compound; case; method; remark; result
hydroxylated monoclinic HfO2(-111), with 2.3 terminal OH and 2.3 bridging OH per nm²; "band of the O-H stretch of hydrogen-bonded OH bonded to two Hf (the lower in wavenumber of 2 such; one mode per cell) at the reacting site after the step O-H* + MoF6 → O-MoF5* + HF, 1.3 nm² cell"; GGA-PBEsol; "not checked against measurements; other bonds also changed, which the equation doesn't show; the product may have lower forms"; surface-normal component of the infrared intensity per cell 40 km/mol
bare Ir(111) surface; "C atom (in C8H20N2Si; bonded to N and 3 C; C-N 1.49 Å, C-C 1.53 Å) of reacted SiH2(NHtBu)2 (split into C8H20N2Si (on Ir) and 2 × H (on Ir)), coverage 0.63 per nm²"; RPBE ΔSCF on r²SCAN+rVV10 geometries; "not checked against measurements; other products may be lower; a charge-transfer final state, so the main line may lie higher"; core-level C 1s binding-energy shift (relative to C bonded to N and 3 C in gaseous SiH2(NHtBu)2, after adding the adsorbate-free surface's work function) -0.23 eV